Calculated properties

Formula & Space group & Case & Functional & Result \\
\hline
In$_4$Se$_3$S & C2/m, no. 12 & free-standing 2D crystal, 1L & PBE+D3(BJ) & mean nearest-neighbour (NN) spacing 2.610 Å; distance between the outermost atomic planes 5.429 Å; a 3.975 Å; lattice parameter b 6.879 Å \\
tetrapalladium sulfide (Pd$_4$S) & P$\bar{4}$2$_1$c, no. 114 & (001)-oriented surface, film 8.3 angstroms in thickness & r2SCAN meta-GGA & mean nearest-neighbour (NN) spacing 2.292 Å; slab thickness d between the centres of the outermost atoms 7.109 Å; smallest interatomic separation 2.259 Å \\